Formula & Symmetry & Case & Theory & Remark & Result \\
\hline
Ca2Cu4GeAs3 & C222 & P substituting for As (4-fold site), 1 in 9 & GGA-PBEsol & - & DOS near EF (about ±0.4 eV) 0.278 states/eV per atom \\
yttrium iron fluoride (YFeF6) & C2/m & (1 0 0)-oriented surface, film 7.9 angstroms in thickness & HSE & - & theoretical energy gap 2.4 eV \\
Co3CuAl4 intermetallic & P2/m & (1 1 0)-oriented surface, film 4.6 angstroms in thickness & PBEsol+SOC & - & work function 4.6 eV \\
SrMg5In2 & Immm & neutral In-on-Mg antisite (9-fold site), 24-atom cell & r2SCAN+D3(BJ) & - & DOS near EF (about ±0.4 eV) 0.340 states/eV per atom \\
BaSbAsO6 (11-20) surface & P312 & film 10.3 angstroms in thickness & LDA & doubtful: it includes the strain energy of another functional's geometry & specific surface energy 1.1 J/m^2 \\
La3CoBi intermetallic & R-3m & Si substituting for Bi, substituted fraction x = 1/7 & LDA & - & DOS near EF (about ±0.4 eV) 0.857 states/eV per atom \\
Mg3Ag2Ga9 intermetallic & Immm & Li substituting for Ag, with 25% lithium & GGA-PBEsol & - & DOS near EF (about ±0.4 eV) 0.290 states/eV per atom \\
Nb5Ir7 intermetallic & Pmm2 & - & HSE & - & DOS near EF (about ±0.4 eV) 0.637 states/eV per atom \\
vanadium chromium iron silicide (VCrFeSi) & F-43m & (1 1 0)-oriented surface, film 6.0 angstroms in thickness & r²SCAN & doubtful & specific surface energy 2.2 J/m^2 \\
Hf3TiIr2Al16 intermetallic & I4mm & - & r²SCAN & - & ΔHf -0.5 eV atom⁻¹ \\
CoCrAs2 & Pmn21 & (100) surface, 10.4 Å film & PBEsol+DMFT & - & largest local d moment surviving at long times in the paramagnet 3.659 Bohr magnetons; maximum instantaneous local moment of a d shell 3.859 Bohr magnetons \\
GaAl2N2P (11-20) surface & P3m1 & film 5.0 angstroms in thickness & HISS & doubtful: it includes the strain energy of another functional's geometry & specific surface energy 1.1 J/m^2 \\
Mg2SeTe (1 1 0) surface & P4/mmm & film 17.1 angstroms in thickness & GGA-PBEsol & - & electron affinity (EA) 4.1 eV \\
cadmium copper silicide (Cd2Cu3Si) & P63/mmc & - & GGA-PBEsol & doubtful & DOS near EF (about ±0.4 eV) 0.221 states/eV per atom \\
indium bismuth telluride (In3BiTe4) & I4/mmm & (1 0 0)-oriented surface, film 6.2 angstroms in thickness & r²SCAN & - & nearest-neighbor distance averaged over all atoms 2.997 Å; slab thickness between the outermost nuclei 3.398 Å; smallest interatomic separation 2.893 Å \\
Ti2WNi intermetallic & Fm-3m & Zr substituting for Ti, substituted fraction x = 1/16 & HISS & - & DOS near EF (about ±0.4 eV) 0.378 states/eV per atom \\
cesium zinc indium phosphide (CsZnInP2) & C2/m & (0 1 0)-oriented surface, film 8.3 angstroms in thickness & LDA & - & theoretical energy gap 0.7 eV \\
MgCd4Se2Te3 & R3m & (11-20) surface, 8.9 Å film & HSE & - & theoretical energy gap 2.3 eV \\
barium strontium tin selenide (BaSrSn2Se4) & P2/m & I substituting for Se (next to 1 Ba, 3 Sn and 2 Sr), substituted fraction x = 1/16 & SevenNet-0 (machine-learned potential) & - & substitution energy E_sub -0.5 eV \\
MgLaAu2Zn2 intermetallic & C2/m & - & SevenNet-l3i5 (machine-learned potential) & - & elastic tensor component C44 11.34 GPa; isotropic Poisson ratio (VRH) 0.405; aggregate compressional wave velocity VP 3.247 km s⁻¹; shear sound speed (polycrystalline) 1.297 km s⁻¹; θD^el 158.3 K \\
Ba2SrTeO6 & R-3 & Na substituting for Ba, substituted fraction x = 1/8 & r²SCAN & - & length of lattice vector a 6.116 Å; cell length c 14.69 Å; atomic volume change ΔΩ/Ω0 -0.258 % \\
CaRuB & P4/nmm & (101) surface, 10.6 Å film & r²SCAN & - & nearest-neighbor distance averaged over all atoms 2.325 Å; slab thickness between the outermost nuclei 9.294 Å; smallest interatomic separation 2.031 Å \\
cubic CaF2 & - & Hf substituting for Ca, substituted fraction x = 1/8 & HSE & - & substitution energy E_sub 5.5 eV \\
Y2Cu2O5 & C2/m & (010) surface, 7.8 Å film & GGA-PBEsol & - & electron affinity (EA) 4.4 eV \\